Simulation summary

r²SCAN predicts that Inᵢ migration in zinc-blende BN (path: the lowest for long-range travel, charge +1) (remark: not checked against measurements) has an activation energy for migration under hydrostatic strain, volume change -1.5% of 6.399 eV, an activation energy for migration under hydrostatic strain, volume change +1.5% of 6.346 eV, a minimum hopping barrier among orientations at ε_biaxial = -2% in the (001) plane of 6.868 eV, a minimum hopping barrier among orientations at ε_biaxial = +2% in the (001) plane of 6.470 eV, an Em under [110] uniaxial stress at -1% strain (most favourable orientation) of 6.291 eV and an Em under [110] uniaxial stress at +1% strain (most favourable orientation) of 6.342 eV.